Simulation summary

When Ca4SnN4 [P-1] (on the lattice of Ca4TiN4) is calculated with HSE06, the calculated bandgap energy is 2.23 eV.

When Si2C [I-4m2] is calculated with SevenNet-0 (machine-learned potential) (remark: doubtful: it relaxed to a cell whose proportions differ from the given one's by over 8%), the volume per atom is 13.1 Å³/atom.

We ran r²SCAN+rVV10 on kesterite ZnCu2GeS4 [I-4] (+3% (100) biaxial strain) and found that its strain-induced change in total energy is 9.946 meV/atom and its average of the two in-plane principal stresses (tension taken as positive) is 2.850 GPa.

When MoLa6Se12 [R-3] is calculated with r²SCAN, the volume per atom is 29.9 Å³/atom.

When AlAgSe2 [P-4m2] (+2.4% (001) biaxial strain) is calculated with LDA, the strain-induced change in total energy is 5.008 meV/atom and the average of the two in-plane principal stresses (tension taken as positive) is 1.365 GPa.

We ran TM on MgCaSeS [Amm2] (remark: doubtful) and found that its harmonic average of the effective mass of holes over crystal directions is 0.852 m₀.

When ordered GaP0.5As0.5 [Cm] is calculated with PBEsol (remark: doubtful), the static relative permittivity is 13.5.

We ran HSE06 on SnAlCuSe4 [I-4] and found that its calculated bandgap energy is 1.78 eV. As measured, SnAlCuSe4 (tetragonal) has a band gap of 1.9 eV.

We ran GLLB-SC on Zn2HgS2Se [Imm2] and found that its calculated Eg^dir is 1.353 eV.

We ran rVV10 on Zr4P2Se3S [Pm] (-2.25% [100] uniaxial strain) (remark: without LO-TO splitting) and found that its highest phonon wavenumber at q = 0 (without LO–TO splitting) is 365 cm^-1.

When Ge2N2O [Cmc21] (ε = +2% along [010], all other strain components zero) is calculated with HSE06, the calculated bandgap energy is 4.36 eV.

We ran GFN1-xTB (tight binding) on Ge6SiC [R3m] (-0.5% [0001] uniaxial strain) and found that its density of electronic states g(E) within roughly 0.2 eV on either side of the Fermi level is 0.130 states/eV per atom, its strain-induced change in total energy is 0.224 meV/atom and its uniaxial stress (tension positive) is -0.626 GPa.